Computed values

Within HSE06 (partly with r2SCAN force constants) + T-matrix and Boltzmann transport, interstitial Mg in ZnInGaO4 (R3m) (ordered model, charge +2, no free-carrier scattering, 1e20 defects/cm³, averaged over directions) (remark: the same calculation in r2SCAN missed its lab check on dopants that give free carriers; the defect's scattering is probably a little low; the real, disordered material conducts heat much less well; probably a little high, from the phonon mesh) is found to have a loss of lattice thermal conductivity (LTC) at 300 K of 21 % and a 1/κ_defective − 1/κ_pristine at 300 K of 11 m K/kW.
Within HSE06 (partly with r2SCAN force constants) + T-matrix and Boltzmann transport, a phosphorus dopant on a carbon site in zinc-blende carborundum (charge +1, no free-carrier scattering, 1e20 defects/cm³) (remark: the same calculation in r2SCAN missed its lab check on dopants that give free carriers; the defect's scattering is probably a little low; may not be converged in the phonon mesh) is found to have a loss of lattice thermal conductivity (LTC) at 300 K of 38 % and a 1/κ_defective − 1/κ_pristine at 300 K of 1.1 m K/kW.
Within PBEsol (partly with r2SCAN force constants) + T-matrix and Boltzmann transport, a substitutional titanium impurity in C (carbon) (#227) (neutral, 1e20 defects/cm³) (remark: the same calculation in r2SCAN missed its lab check; from a small supercell, whose images affect the defect strongly) is found to have a loss of lattice thermal conductivity (LTC) at 300 K of 76 % and a 1/κ_defective − 1/κ_pristine at 300 K of 1.3 m K/kW.
Within PBEsol (partly with r2SCAN force constants) + T-matrix and Boltzmann transport, a boron interstitial in wurtzite aluminium nitride (#186) (charge +3, no free-carrier scattering, 1e20 defects/cm³, averaged over directions) (remark: the same calculation in r2SCAN missed its lab check on dopants that give free carriers; the defect's scattering is probably a little low; from a small supercell, whose images affect the defect strongly) is found to have a loss of lattice thermal conductivity (LTC) at 300 K of 62 % and a 1/κ_defective − 1/κ_pristine at 300 K of 5.3 m K/kW.
An aluminum dopant on a hafnium site in monoclinic hafnium dioxide (charge -1, no free-carrier scattering, 1e20 defects/cm³, averaged over directions) was studied in r2SCAN + T-matrix and Boltzmann transport (remark: this method missed its lab check on dopants that give free carriers; the defect's scattering is probably a little low; the host's anharmonic force constants fit less well than usual), where its loss of lattice thermal conductivity (LTC) at 300 K equals 15 % and its 1/κ_defective − 1/κ_pristine at 300 K equals 13 m K/kW.
Interstitial C in α-Al2O3 (R-3c) (charge +4, no free-carrier scattering, 1e20 defects/cm³, averaged over directions) was studied in HSE06 (partly with r2SCAN force constants) + T-matrix and Boltzmann transport (remark: the same calculation in r2SCAN missed its lab check on dopants that give free carriers; the defect's scattering is probably a little low), where its loss of lattice thermal conductivity (LTC) at 300 K equals 26 % and its 1/κ_defective − 1/κ_pristine at 300 K equals 9.3 m K/kW.
A copper interstitial in cubic boron monophosphide (charge +1, no free-carrier scattering, 1e20 defects/cm³) was studied in PBEsol (partly with r2SCAN force constants) + T-matrix and Boltzmann transport (remark: the same calculation in r2SCAN missed its lab check on dopants that give free carriers), where its loss of lattice thermal conductivity (LTC) at 300 K equals 63 % and its 1/κ_defective − 1/κ_pristine at 300 K equals 3.5 m K/kW.
Within r2SCAN + T-matrix and Boltzmann transport, Zn on B's site in cubic BAs (F-43m) (charge -1, no free-carrier scattering, 1e20 defects/cm³) (remark: this method missed its lab check on dopants that give free carriers) is found to have a loss of lattice thermal conductivity (LTC) at 300 K of 89 % and a 1/κ_defective − 1/κ_pristine at 300 K of 5.6 m K/kW.
Within PBEsol (partly with r2SCAN force constants) + T-matrix and Boltzmann transport, a phosphorus interstitial in MgO (magnesium monoxide) (#225) (charge +3, no free-carrier scattering, 1e20 defects/cm³) (remark: the same calculation in r2SCAN missed its lab check on dopants that give free carriers; the defect's scattering is probably a little low) is found to have a loss of lattice thermal conductivity (LTC) at 300 K of 45 % and a 1/κ_defective − 1/κ_pristine at 300 K of 15 m K/kW.
Within r2SCAN + T-matrix and Boltzmann transport, a scandium dopant on a gallium site in hexagonal gallium mononitride (neutral, 1e20 defects/cm³, averaged over directions) (remark: this method missed its lab check) is found to have a loss of lattice thermal conductivity (LTC) at 300 K of 28 % and a 1/κ_defective − 1/κ_pristine at 300 K of 1.6 m K/kW.
An arsenic dopant on an indium site in ZB indium monophosphide (neutral, 1e20 defects/cm³) was studied in PBEsol (partly with r2SCAN force constants) + T-matrix and Boltzmann transport (remark: the same calculation in r2SCAN missed its lab check; from a small supercell, whose images affect the defect strongly), where its loss of lattice thermal conductivity (LTC) at 300 K equals 71 % and its 1/κ_defective − 1/κ_pristine at 300 K equals 47 m K/kW.
Within r2SCAN + T-matrix and Boltzmann transport, a zirconium dopant on an indium site in zinc-blende indium monoarsenide (charge +1, no free-carrier scattering, 1e20 defects/cm³) (remark: this method missed its lab check on dopants that give free carriers; the defect's scattering is probably a little low; the host's gap nearly or wholly closes in this functional) is found to have a loss of lattice thermal conductivity (LTC) at 300 K of 36 % and a 1/κ_defective − 1/κ_pristine at 300 K of 23 m K/kW.
Ru on Si's site in zinc-blende GeSi (F-43m) (ordered model, neutral, 1e20 defects/cm³) was studied in PBEsol (partly with r2SCAN force constants) + T-matrix and Boltzmann transport (remark: the same calculation in r2SCAN missed its lab check; from a small supercell, whose images affect the defect strongly; the real, disordered material conducts heat much less well), where its loss of lattice thermal conductivity (LTC) at 300 K equals 56 % and its 1/κ_defective − 1/κ_pristine at 300 K equals 12 m K/kW.
Within HSE06 (partly with r2SCAN force constants) + T-matrix and Boltzmann transport, an oxygen dopant on an arsenic site in zinc-blende aluminium arsenide (#216) (charge -1, O relaxed off the site, no free-carrier scattering, 1e20 defects/cm³) (remark: the same calculation in r2SCAN missed its lab check on dopants that give free carriers; the defect's scattering is probably a little low) is found to have a loss of lattice thermal conductivity (LTC) at 300 K of 70 % and a 1/κ_defective − 1/κ_pristine at 300 K of 24 m K/kW.
Within r2SCAN + T-matrix and Boltzmann transport, an antimony dopant on a gallium site in α-gallia (#167) (charge +2, no free-carrier scattering, 1e20 defects/cm³, averaged over directions) (remark: this method missed its lab check on dopants that give free carriers; the defect's scattering is probably a little low) is found to have a loss of lattice thermal conductivity (LTC) at 300 K of 6.6 % and a 1/κ_defective − 1/κ_pristine at 300 K of 4.3 m K/kW.
C on Ga's site in zinc-blende GaP (F-43m) (charge -1, C relaxed off the site, no free-carrier scattering, 1e20 defects/cm³) was studied in PBEsol (partly with r2SCAN force constants) + T-matrix and Boltzmann transport (remark: the same calculation in r2SCAN missed its lab check on dopants that give free carriers; the defect's scattering is probably a little low; from a small supercell, whose images affect the defect strongly), where its loss of lattice thermal conductivity (LTC) at 300 K equals 63 % and its 1/κ_defective − 1/κ_pristine at 300 K equals 18 m K/kW.
Within r2SCAN + T-matrix and Boltzmann transport, a magnesium dopant on an indium site in bixbyite indium sesquioxide (C2-symmetric In site, charge -1, no free-carrier scattering, 1e20 defects/cm³) (remark: this method missed its lab check on dopants that give free carriers; the defect's scattering is probably a little low) is found to have a loss of lattice thermal conductivity (LTC) at 300 K of 5.2 % and a 1/κ_defective − 1/κ_pristine at 300 K of 4.1 m K/kW.
An yttrium dopant on a zinc site in wurtzite zinc monoxide (#186) (charge +1, no free-carrier scattering, 1e20 defects/cm³, averaged over directions) was studied in r2SCAN + T-matrix and Boltzmann transport (remark: this method missed its lab check on dopants that give free carriers; the defect's scattering is probably a little low), where its loss of lattice thermal conductivity (LTC) at 300 K equals 36 % and its 1/κ_defective − 1/κ_pristine at 300 K equals 12 m K/kW.
Within r2SCAN + T-matrix and Boltzmann transport, a carbon dopant on an arsenic site in ZB gallium monoarsenide (charge -1, no free-carrier scattering, 1e20 defects/cm³) (remark: this method missed its lab check on dopants that give free carriers; the defect's scattering is probably a little low) is found to have a loss of lattice thermal conductivity (LTC) at 300 K of 29 % and a 1/κ_defective − 1/κ_pristine at 300 K of 9.4 m K/kW.
Within r2SCAN + T-matrix and Boltzmann transport, a silicon interstitial in BN (boron nitride) (#216) (neutral, 1e20 defects/cm³) (remark: this method missed its lab check) is found to have a loss of lattice thermal conductivity (LTC) at 300 K of 71 % and a 1/κ_defective − 1/κ_pristine at 300 K of 3.0 m K/kW.
Within HSE06 (partly with r2SCAN force constants) + T-matrix and Boltzmann transport, Tl on Si's site in diamond cubic Si (Fd-3m) (charge -1, no free-carrier scattering, 1e20 defects/cm³) (remark: the same calculation in r2SCAN missed its lab check on dopants that give free carriers) is found to have a loss of lattice thermal conductivity (LTC) at 300 K of 65 % and a 1/κ_defective − 1/κ_pristine at 300 K of 11 m K/kW.
A lithium dopant on a silicon site in β-trisilicon tetranitride (charge -3, no free-carrier scattering, 1e20 defects/cm³, averaged over directions) was studied in r2SCAN + T-matrix and Boltzmann transport (remark: this method missed its lab check on dopants that give free carriers; the defect's scattering is probably a little low; this method makes the pure crystal's conductivity far too high; a defect's relative effect may be much too large), where its loss of lattice thermal conductivity (LTC) at 300 K equals 48 %.